ωB97X-D3(BJ) gives gaseous Pt(CO)3(NH3)⁻ (doublet, in loosely held pieces, anion of: amminetricarbonylplatinum) a shortest Pt-C distance of 1.907 Å and a Pt-N distance of 3.805 Å.
ωB97X-D3(BJ) predicts that gaseous PtCp(OH)⁻ (doublet, rearranged, anion of: (cyclopentadienyl)(hydroxo)platinum) has a shortest Pt-C distance of 2.166 Å and a Pt-O distance of 1.979 Å.
PBE0-D3(BJ) predicts that gaseous Pt(CH3)2(CO)2 has a shortest Pt-C distance (centre to ligand) of 1.916 Å, a longest Pt-C distance (centre to ligand) of 2.083 Å, an intrinsic atomic orbital charge on the central Pt of 0.74 e and a Bader charge on the central Pt of 0.50 e.
ωB97X-D3(BJ) gives gaseous PtMe(cod) (name: (1,5-cyclooctadiene)(methyl)platinum) a shortest Pt-C distance (center to ligand) of 2.068 Å, a longest Pt-C distance (center to ligand) of 2.285 Å and a C-Pt-cod angle of 140 degrees.